{"compound": "H-passivated Si(100)-(2×1), each dimer atom bonded to one H", "system": "reaction Si-H* + B2H6 → Si-B2H5* + H2 (ligand exchange on a hydrogen-ended surface), cell cross-section 1.18 nm² parallel to the surface", "method": "r2SCAN+rVV10", "remark": "other bonds change too", "B-Si internuclear distance across the new bond in the optimized product structure [angstrom]": 2.02}
{"compound": "clean Si(001)-2×1, with one Ga atom just under the site", "system": "reaction BH3(g) → BH2* + H* (dissociative adsorption) at the two atoms of one dimer (bare Si and bare Si), 2.36 nm² cell", "method": "r2SCAN+rVV10", "B-Si internuclear distance across the new bond in the optimized product structure [angstrom]": 1.95, "H-Si internuclear distance across the new bond in the optimized product structure [angstrom]": 1.50}
{"compound": "clean Si0.75Ge0.25(001)-(2×1) with ain-plane = a_Si (ε = −1.0%)", "system": "reaction BH3(g) → BH2* + H* (dissociative adsorption) at the two atoms of one dimer (bare Si and bare Si), cell cross-section 2.36 nm² parallel to the surface", "method": "r2SCAN+rVV10", "remark": "one random arrangement of the alloy", "B-Si internuclear distance across the new bond in the optimized product structure [angstrom]": 1.94, "H-Si internuclear distance across the new bond in the optimized product structure [angstrom]": 1.50}
{"compound": "hydrogen-passivated silicon (001) 2×1 surface with one buried Ge atom just under the reaction site", "system": "reaction BH3(g) + H* → BH2* + H2(g) (exchange with a surface group; the two bonds swap partners) at a surface Si atom, cell cross-section 2.36 nm² parallel to the surface", "method": "r2SCAN+rVV10", "remark": "other bonds change too", "B-Si internuclear distance across the new bond in the optimized product structure [angstrom]": 1.92}